Al1 Cu4 La1 Sc2 (space group R$\bar{3}$m) by r²SCAN -> per-atom electron population of the occupied Cu(3d) states 9.7, copper 3d band centre (filled states only, Fermi level at zero) -3.43 eV, per-atom electron population of the occupied Al(3p) states 2.9, aluminum 3p band centre (filled states only, Fermi level at zero) -3.08 eV